Computed values

| Formula | Space group | Case | Method | Remark | Energy of cleavage [J m⁻²] |
|---|---|---|---|---|---|
| ordered SnS₁.₅Se₀.₅ | C2/m | 2D sheet, 2 layers thick | PET-MAD-S 1.6+D3(BJ) (machine-learned potential) | - | 0.33 |
| tetragonal barium tin tetrafluoride | - | 2D sheet, 1L | PBE+D3(BJ) | - | 0.27 |
| MoSeTe | R3m | 2D sheet, 3 layers thick | PET-OMAD-S+D3(BJ) (machine-learned potential) | - | 1.04 |
| LuLaTe₆ | Amm2 | 2D sheet, 2 layers thick | PBE+D3(BJ) | doubtful | 0.41 |
| Bi₃SbTe₆ | Cm | 2D sheet, 1L | PET-OMAD-S+D3(BJ) (machine-learned potential) | - | 0.73 |
| CdCl2 | R-3m | sheet, 1 layer | PBE+D3(BJ) | - | 0.19 |
| Ta₂Te | P4/nmm | 2D sheet, 1L | rev-vdW-DF2 | - | 0.51 |
| MgP₂TiS₆ | C2 | 2D sheet, 1L | PET-OMat-S (machine-learned potential) | not the ground state; doubtful: it includes the strain energy of another functional's geometry | -0.11 |
| TaPtS₃Se | Pm | 2D sheet, 2 layers thick | PBE+D3(BJ) | - | 0.53 |
| WMoS2Se2 | Cm | sheet, 2 layers | PET-OMat-S+D3(BJ) (machine-learned potential) | - | 0.55 |
| Sn₃S₂Se₄ | R3 | 2D sheet, 2 layers thick | r2SCAN+D3(BJ) | - | 0.30 |
| TlGaSeTe | R3m | 2D sheet, 4 layers thick | PET-MAD-S 1.6+D3(BJ) (machine-learned potential) | - | 0.33 |
| MoReSe₄ | Cm | 2D sheet, 2 layers thick | PBE+D3(BJ) | - | 0.61 |
| PtCdSb₃ | I4mm | 2D sheet, 3 layers thick | PBE+D3(BJ) | - | 0.92 |
| plumbous bromide | P6₃mc | 2D sheet, 1L | rVV10 | - | 0.23 |
| Hf₂ZrS₆ | C2/m | 2D sheet, 2 layers thick | PBE+D3(BJ) | - | 0.42 |
| tantalum disulphide | R-3m | 2D sheet, 2 layers thick | PBE+D3(BJ) | - | 0.56 |
| CdI2-type stannic selenide | - | 2D sheet, 4 layers thick | PBE+D3(BJ) | - | 0.37 |
| 2H graphite (carbon) | - | 2D sheet, 4 layers thick | rev-vdW-DF2 | - | 0.41 |
| TiS2 | P-3m1 | sheet, 1 layer | PBE+D3(BJ) | - | 0.53 |
| SnPtS₄ | C2/m | 2D sheet, 1L | PET-MAD-S 1.6+D3(BJ) (machine-learned potential) | - | 0.35 |
| Hg₂PBr | R3m | 2D sheet, 2 layers thick | PBE+D4 | - | 0.33 |
| ordered Zr₀.₅Ti₀.₅Se₁.₅Te₀.₅ | Pm | 2D sheet, 1L | r2SCAN+D3(BJ) | - | 0.37 |
| ScSbSe2Te | R3m | sheet, 2 layers | PET-OMAD-S+D3(BJ) (machine-learned potential) | - | 0.98 |